Relaxed structures from a DFT study of Mg on Si's site at the C core of the 90° Shockley partial in SiC (F-43m)

They can include metastable forms and reference structures, such as a clean host or a free molecule. Learned potentials proposed many of the starting structures, and made any amorphous part.

The defect in the dipole's cell (C288MgSi287, charge +2), relaxed in r2SCAN:
576
Lattice="15.0888 -15.1411 0.0158 16.9147 15.1411 -0.0209 0 0 12.3218" pbc="T T T"
C 8.447 -7.863 0.01
C 15.642 -5.362 0.005
C 20.919 -5.396 0.006
Si 22.689 -4.813 0.018
Si 6.6 -4.695 0.009
Si 17.428 -4.738 0.004
C 22.739 -2.935 0.014
C 27.826 -2.899 0.019
C 6.524 -2.802 0.005
C 12.191 -2.818 0.002
C 17.533 -2.848 0.002
Si 2.874 -2.199 0.009
Si 14.032 -2.197 0.004
C 2.62 -0.309 0.027
C 14.29 -0.312 0.008
Si 0.812 0.326 0.001
Si 16.098 0.324 -0.003
Si 6.046 0.367 0.021
C 16.282 2.211 0.001
C 11.067 2.344 -0.005
Si 18.088 2.84 -0.001
Si 12.827 2.901 0.001
C 18.158 4.731 0.003
C 23.556 4.711 0.007
C 12.866 4.765 0.007
Si 19.957 5.349 0.005
Si 14.631 5.378 0.004
Si 25.36 5.357 -0.003
C 9.338 7.238 0
C 14.635 7.257 0.008
C 19.969 7.25 0.002
Si 11.1 7.851 0.023
Si 16.401 7.887 0.001
Si 21.756 7.89 0.002
C 16.36 9.777 -0.002
C 21.73 9.793 -0.006
Si 12.818 10.356 0.011
Si 18.127 10.407 -0.007
C 18.028 12.3 -0.014
Si 14.46 12.913 -0.01
Si 10.925 0.504 0.124
Si 23.581 2.785 0.068
C 11.071 9.721 0.054
Si 24.493 -2.368 0.151
C 25.285 -0.587 0.374
C 26.485 -0.523 1.239
Si 8.799 0.511 1.182
C 13.059 -12.926 1.539
Si 14.823 -12.288 1.546
C 14.741 -10.403 1.546
C 20.031 -10.372 1.531
Si 11.149 -9.768 1.545
Si 16.508 -9.77 1.546
C 11.143 -7.862 1.544
C 16.489 -7.887 1.545
C 21.772 -7.89 1.54
Si 18.257 -7.259 1.545
Si 12.937 -7.24 1.546
C 18.282 -5.382 1.545
C 7.549 -5.291 1.545
C 12.969 -5.343 1.547
Si 20.052 -4.775 1.546
Si 9.367 -4.659 1.509
Si 14.772 -4.726 1.546
C 20.129 -2.904 1.539
C 14.877 -2.834 1.549
C 9.406 -2.729 1.453
Si 11.331 -2.155 1.528
Si 16.695 -2.206 1.541
C 22.151 -0.498 1.488
C 16.943 -0.32 1.532
Si 18.776 0.304 1.503
Si 30.179 0.326 1.508
C 3.262 2.228 1.532
C 13.647 2.223 1.542
C 18.973 2.193 1.531
C 8.449 2.318 1.47
Si 20.815 2.788 1.531
Si 26.282 2.81 1.532
Si 4.982 2.905 1.515
Si 10.203 2.949 1.529
Si 15.43 2.852 1.542
C 15.496 4.738 1.544
C 20.858 4.7 1.542
C 26.283 4.725 1.53
C 10.22 4.794 1.541
Si 6.695 5.397 1.51
Si 11.99 5.382 1.547
Si 17.279 5.367 1.541
C 17.291 7.259 1.541
C 22.669 7.26 1.544
Si 13.747 7.873 1.549
Si 19.073 7.888 1.539
C 19.04 9.786 1.535
Si 15.461 10.395 1.537
Si 20.82 10.429 1.533
C 15.364 12.286 1.525
Si 17.108 12.93 1.523
C 16.886 14.823 1.516
Si 23.541 -7.304 1.553
Si 7.546 -7.223 1.555
C 23.529 -5.456 1.564
Si 25.269 -4.846 1.631
C 3.823 -2.813 1.554
Si 26.933 -2.363 1.58
Si 21.898 -2.315 1.55
Si 5.608 -2.15 1.566
C 5.334 -0.261 1.61
C 11.737 -0.295 1.589
Si 3.475 0.345 1.561
Si 13.498 0.336 1.558
C 24.489 2.283 1.606
Si 22.662 5.337 1.557
C 11.986 7.246 1.559
C 13.708 9.754 1.551
C 25.221 -2.984 1.726
Mg 24.08 0.27 2.012
C 9.09 -0.277 2.913
Si 8.594 -2.111 3.027
C 29.28 -0.333 3.011
Si 21.384 0.226 3.004
Si 27.467 0.308 3.024
C 27.257 2.175 3.044
Si 7.58 2.95 3.019
C 7.58 4.798 3.046
C 15.717 -12.925 3.086
Si 17.466 -12.284 3.09
C 12.057 -10.411 3.084
C 17.395 -10.404 3.086
Si 13.841 -9.775 3.085
Si 19.148 -9.764 3.082
C 8.446 -7.869 3.093
C 13.825 -7.882 3.085
C 19.127 -7.896 3.084
Si 15.608 -7.256 3.085
Si 20.889 -7.286 3.083
Si 10.24 -7.221 3.081
C 15.642 -5.367 3.085
C 20.891 -5.433 3.09
C 10.257 -5.295 3.071
Si 22.653 -4.869 3.1
Si 12.081 -4.7 3.086
Si 17.426 -4.742 3.084
Si 6.651 -4.64 3.091
C 22.64 -3.045 3.104
C 17.528 -2.853 3.082
C 27.838 -2.899 3.108
C 12.161 -2.801 3.096
C 6.645 -2.669 3.09
Si 2.866 -2.201 3.087
Si 14.022 -2.192 3.091
Si 19.318 -2.239 3.076
C 19.567 -0.35 3.065
C 2.626 -0.308 3.086
C 14.29 -0.307 3.109
Si 0.824 0.327 3.068
Si 16.107 0.324 3.084
Si 10.867 0.355 3.098
C 21.699 2.125 3.087
C 11.016 2.24 3.063
C 16.288 2.211 3.079
C 5.826 2.345 3.067
Si 18.095 2.838 3.072
Si 23.576 2.784 3.131
Si 29.053 2.838 3.052
Si 12.793 2.859 3.078
C 12.847 4.738 3.085
C 18.163 4.732 3.077
C 23.553 4.705 3.125
Si 25.361 5.35 3.075
Si 9.343 5.398 3.076
Si 14.621 5.364 3.083
Si 19.963 5.352 3.079
C 9.336 7.249 3.085
C 14.628 7.247 3.086
C 19.979 7.261 3.078
Si 11.104 7.845 3.103
Si 16.397 7.881 3.08
Si 21.772 7.906 3.081
C 11.082 9.704 3.13
C 16.357 9.771 3.076
C 21.761 9.831 3.073
Si 12.822 10.352 3.098
Si 18.124 10.404 3.072
C 18.023 12.296 3.063
Si 14.464 12.912 3.058
Si 6.001 0.501 3.2
Si 24.304 -2.378 3.295
C 23.726 -0.651 4.118
Si 8.118 0.516 4.269
C 22.27 -0.539 4.502
C 26.706 -0.385 4.534
C 13.044 -12.934 4.617
Si 14.815 -12.294 4.625
C 14.737 -10.408 4.627
C 20.031 -10.368 4.631
Si 11.152 -9.775 4.625
Si 16.505 -9.773 4.627
C 11.14 -7.87 4.62
C 16.486 -7.89 4.627
C 21.776 -7.887 4.624
Si 18.254 -7.262 4.625
Si 23.544 -7.292 4.642
Si 7.543 -7.228 4.633
Si 12.935 -7.246 4.624
C 18.277 -5.385 4.627
C 7.548 -5.297 4.631
C 12.969 -5.349 4.622
Si 20.046 -4.786 4.629
Si 9.363 -4.664 4.623
Si 14.772 -4.73 4.625
C 20.105 -2.914 4.631
C 3.807 -2.83 4.622
C 14.88 -2.84 4.625
C 9.4 -2.732 4.623
Si 21.862 -2.377 4.632
Si 26.952 -2.281 4.639
Si 5.578 -2.154 4.627
Si 16.693 -2.208 4.623
C 16.937 -0.322 4.62
Si 3.421 0.341 4.641
Si 13.442 0.343 4.647
Si 18.745 0.31 4.605
Si 30.166 0.318 4.577
C 3.257 2.228 4.619
C 13.637 2.223 4.622
C 18.959 2.198 4.613
C 8.439 2.319 4.555
Si 15.428 2.848 4.618
Si 20.792 2.805 4.61
Si 26.34 2.813 4.626
Si 4.98 2.91 4.621
Si 10.197 2.906 4.599
C 15.495 4.735 4.622
C 20.847 4.71 4.621
C 26.281 4.712 4.611
C 10.216 4.767 4.611
Si 22.649 5.347 4.641
Si 6.698 5.397 4.597
Si 11.985 5.372 4.627
Si 17.278 5.363 4.618
C 11.985 7.238 4.639
C 17.29 7.255 4.619
C 22.664 7.264 4.628
Si 13.747 7.866 4.628
Si 19.071 7.883 4.618
C 13.713 9.743 4.629
C 19.036 9.78 4.612
Si 15.462 10.393 4.616
Si 20.814 10.42 4.612
C 15.365 12.287 4.601
Si 17.11 12.929 4.6
C 16.891 14.824 4.581
C 23.538 -5.438 4.65
Si 25.291 -4.837 4.689
C 25.27 -2.975 4.749
Si 11.294 -2.157 4.652
C 5.181 -0.285 4.678
C 11.575 -0.27 4.693
C 24.561 2.131 4.72
Si 24.989 0.274 5.058
C 7.824 -0.287 5.982
Si 8.32 -2.146 6.1
C 19.61 -0.344 6.119
C 29.362 -0.339 6.12
Si 21.463 0.252 6.09
Si 27.576 0.266 6.083
C 21.685 2.148 6.14
C 5.874 2.255 6.146
Si 29.048 2.837 6.149
Si 7.587 2.936 6.107
C 7.58 4.787 6.131
C 18.029 12.299 6.144
Si 14.471 12.905 6.143
C 15.712 -12.926 6.167
Si 17.461 -12.282 6.171
C 12.055 -10.413 6.166
C 17.396 -10.399 6.167
Si 13.838 -9.775 6.168
Si 19.148 -9.745 6.164
C 8.442 -7.88 6.172
C 13.822 -7.882 6.166
C 19.136 -7.874 6.165
Si 15.606 -7.255 6.167
Si 20.904 -7.261 6.165
Si 10.24 -7.239 6.162
C 15.639 -5.365 6.168
C 20.923 -5.389 6.171
C 10.269 -5.326 6.151
Si 22.695 -4.798 6.191
Si 6.598 -4.697 6.17
Si 12.088 -4.716 6.162
Si 17.425 -4.739 6.167
C 22.746 -2.912 6.196
C 27.842 -2.916 6.17
C 6.523 -2.803 6.166
C 12.189 -2.822 6.163
C 17.526 -2.849 6.167
Si 2.874 -2.199 6.17
Si 14.03 -2.199 6.165
Si 19.318 -2.229 6.164
C 2.622 -0.309 6.187
C 14.288 -0.314 6.166
Si 0.814 0.325 6.161
Si 16.094 0.323 6.154
Si 6.045 0.367 6.184
C 16.281 2.211 6.159
C 27.269 2.155 6.154
C 11.068 2.343 6.155
Si 18.087 2.84 6.154
Si 23.532 2.757 6.214
Si 12.827 2.9 6.161
C 18.156 4.731 6.16
C 23.549 4.68 6.179
C 12.866 4.765 6.167
Si 19.954 5.349 6.161
Si 25.35 5.333 6.157
Si 9.345 5.385 6.151
Si 14.632 5.377 6.164
C 9.34 7.238 6.161
C 19.967 7.25 6.16
C 14.635 7.256 6.167
Si 11.102 7.849 6.182
Si 16.401 7.886 6.161
Si 21.754 7.889 6.164
C 11.079 9.715 6.21
C 16.361 9.775 6.157
C 21.728 9.792 6.155
Si 12.825 10.352 6.168
Si 18.127 10.406 6.153
Si 24.514 -2.315 6.339
Si 10.926 0.503 6.284
C 25.094 -0.492 6.825
Si 8.8 0.51 7.343
C 26.609 -0.494 7.484
C 9.405 -2.731 7.614
C 8.449 2.317 7.63
C 13.056 -12.933 7.7
Si 14.818 -12.291 7.707
C 14.74 -10.405 7.707
C 20.032 -10.37 7.693
Si 11.132 -9.798 7.708
Si 16.507 -9.77 7.707
C 11.13 -7.883 7.705
C 16.49 -7.885 7.706
C 21.776 -7.887 7.701
Si 12.929 -7.252 7.707
Si 18.26 -7.253 7.706
Si 23.546 -7.3 7.714
Si 7.543 -7.23 7.715
C 23.542 -5.452 7.724
C 12.963 -5.351 7.708
C 18.288 -5.373 7.706
C 7.548 -5.296 7.705
Si 20.061 -4.76 7.71
Si 9.365 -4.663 7.669
Si 14.768 -4.73 7.708
C 20.141 -2.875 7.706
C 3.821 -2.813 7.715
C 14.872 -2.837 7.711
Si 21.913 -2.282 7.721
Si 26.968 -2.335 7.721
Si 5.606 -2.15 7.728
Si 11.33 -2.156 7.688
Si 16.687 -2.206 7.705
C 22.166 -0.39 7.663
C 11.737 -0.296 7.749
C 16.927 -0.32 7.693
Si 3.473 0.345 7.723
Si 13.498 0.336 7.719
Si 18.748 0.309 7.671
Si 30.18 0.317 7.668
C 3.262 2.228 7.693
C 13.647 2.223 7.703
C 18.96 2.197 7.693
Si 26.266 2.738 7.702
Si 20.793 2.805 7.698
Si 4.982 2.905 7.676
Si 10.203 2.948 7.69
Si 15.431 2.852 7.703
C 15.496 4.738 7.704
C 20.848 4.708 7.702
C 26.245 4.671 7.691
C 10.221 4.792 7.701
Si 22.653 5.332 7.72
Si 6.697 5.4 7.671
Si 11.991 5.38 7.707
Si 17.278 5.367 7.702
C 11.988 7.243 7.718
C 17.29 7.259 7.702
C 22.666 7.255 7.704
Si 13.748 7.872 7.709
Si 19.071 7.887 7.7
C 13.712 9.75 7.711
C 19.038 9.786 7.696
Si 15.462 10.393 7.698
Si 20.818 10.43 7.694
C 15.369 12.282 7.685
Si 17.11 12.928 7.683
C 16.891 14.822 7.676
Si 25.288 -4.841 7.788
C 5.332 -0.261 7.772
C 24.379 2.113 7.805
C 25.263 -2.995 7.877
Si 23.906 0.241 8.038
C 9.091 -0.277 9.073
Si 27.421 0.279 9.092
C 15.716 -12.926 9.247
C 12.055 -10.415 9.244
C 17.396 -10.403 9.246
Si 13.838 -9.776 9.245
Si 19.149 -9.761 9.242
C 13.824 -7.884 9.245
C 19.131 -7.891 9.244
Si 15.608 -7.255 9.246
Si 20.894 -7.279 9.243
Si 10.237 -7.226 9.242
C 15.643 -5.365 9.246
C 20.901 -5.422 9.248
C 10.255 -5.299 9.231
Si 12.079 -4.703 9.247
Si 17.428 -4.737 9.246
C 17.529 -2.85 9.244
Si 2.864 -2.2 9.249
Si 19.318 -2.227 9.243
Si 8.594 -2.111 9.187
C 2.623 -0.308 9.249
C 19.544 -0.339 9.224
C 29.285 -0.333 9.17
Si 0.819 0.326 9.232
Si 21.337 0.265 9.195
C 11.017 2.24 9.224
C 16.286 2.212 9.242
C 27.252 2.173 9.21
C 5.826 2.346 9.228
Si 18.092 2.84 9.24
Si 29.04 2.831 9.212
Si 7.58 2.95 9.179
Si 12.794 2.859 9.24
C 12.847 4.738 9.247
C 18.161 4.734 9.241
C 7.581 4.798 9.206
Si 25.352 5.339 9.238
Si 9.344 5.397 9.236
Si 14.621 5.364 9.245
Si 19.96 5.354 9.245
C 9.339 7.247 9.244
C 14.627 7.248 9.249
C 19.977 7.263 9.24
Si 16.396 7.882 9.243
Si 21.77 7.908 9.241
C 16.356 9.772 9.24
C 21.76 9.832 9.233
Si 18.122 10.404 9.235
C 18.021 12.297 9.227
Si 14.467 12.916 9.217
Si 17.465 -12.283 9.251
C 8.442 -7.877 9.251
Si 22.665 -4.854 9.254
Si 6.65 -4.64 9.251
C 22.673 -3.027 9.252
C 27.85 -2.905 9.265
C 12.159 -2.802 9.257
C 6.644 -2.669 9.251
Si 14.019 -2.192 9.253
C 14.286 -0.307 9.272
Si 16.101 0.325 9.25
Si 10.867 0.355 9.259
C 21.663 2.154 9.259
Si 23.528 2.777 9.329
C 23.547 4.693 9.279
Si 11.107 7.843 9.264
C 11.091 9.697 9.289
Si 12.826 10.354 9.257
Si 24.349 -2.352 9.421
Si 6.002 0.501 9.361
C 23.838 -0.518 9.883
Si 8.117 0.516 10.428
C 22.309 -0.513 10.573
C 26.749 -0.367 10.677
Si 30.149 0.319 10.731
C 8.439 2.319 10.715
C 16.881 14.825 10.749
C 13.042 -12.932 10.777
Si 14.814 -12.294 10.784
C 14.738 -10.406 10.786
C 20.031 -10.368 10.791
Si 11.157 -9.766 10.784
Si 16.506 -9.772 10.786
C 11.143 -7.863 10.781
C 16.488 -7.888 10.786
C 21.777 -7.887 10.783
Si 18.257 -7.258 10.784
Si 23.546 -7.294 10.798
Si 7.543 -7.224 10.792
Si 12.938 -7.242 10.784
C 18.283 -5.38 10.786
C 23.543 -5.441 10.804
C 7.548 -5.295 10.79
C 12.97 -5.347 10.782
Si 20.055 -4.774 10.785
Si 25.296 -4.84 10.84
Si 9.363 -4.662 10.783
Si 14.774 -4.728 10.785
C 20.129 -2.9 10.783
C 3.807 -2.829 10.783
C 14.88 -2.839 10.786
C 9.4 -2.731 10.783
Si 21.896 -2.341 10.77
Si 26.959 -2.273 10.784
Si 5.578 -2.153 10.787
Si 11.294 -2.156 10.813
Si 16.694 -2.206 10.785
C 5.179 -0.285 10.839
C 16.935 -0.32 10.785
Si 3.42 0.34 10.802
Si 13.442 0.344 10.81
Si 18.745 0.313 10.773
C 3.256 2.229 10.78
C 13.637 2.224 10.784
C 18.957 2.202 10.783
Si 15.428 2.849 10.782
Si 20.791 2.811 10.793
Si 26.35 2.839 10.777
Si 4.98 2.91 10.781
Si 10.197 2.906 10.76
C 15.494 4.736 10.785
C 20.847 4.715 10.789
C 26.286 4.731 10.773
C 10.216 4.767 10.772
Si 6.698 5.397 10.756
Si 11.985 5.372 10.789
Si 17.278 5.364 10.783
Si 22.649 5.355 10.802
C 11.985 7.239 10.803
C 17.289 7.256 10.782
C 22.663 7.27 10.783
Si 13.746 7.868 10.792
Si 19.071 7.883 10.781
C 13.71 9.748 10.795
C 19.036 9.78 10.774
Si 15.459 10.397 10.781
Si 20.814 10.42 10.773
C 15.36 12.292 10.77
Si 17.106 12.931 10.766
C 25.279 -2.984 10.888
C 11.575 -0.27 10.855
C 24.57 2.174 10.87
Si 24.994 0.324 11.015
C 7.825 -0.286 12.142
Si 21.548 0.232 12.237
Si 27.564 0.334 12.206
C 15.712 -12.925 12.328
Si 17.46 -12.282 12.331
C 12.064 -10.397 12.326
C 17.396 -10.399 12.328
Si 13.845 -9.768 12.327
Si 19.147 -9.746 12.324
C 13.827 -7.876 12.326
C 19.134 -7.877 12.325
Si 15.609 -7.252 12.327
Si 20.902 -7.266 12.323
Si 10.246 -7.228 12.322
C 10.272 -5.318 12.311
Si 12.091 -4.711 12.323
Si 19.331 -2.229 12.317
Si 8.321 -2.145 12.26
C 19.639 -0.346 12.268
C 29.334 -0.33 12.3
C 21.722 2.142 12.308
C 27.278 2.196 12.312
C 5.874 2.255 12.306
Si 7.587 2.936 12.267
Si 29.059 2.855 12.306
C 7.579 4.787 12.291
Si 9.344 5.385 12.311
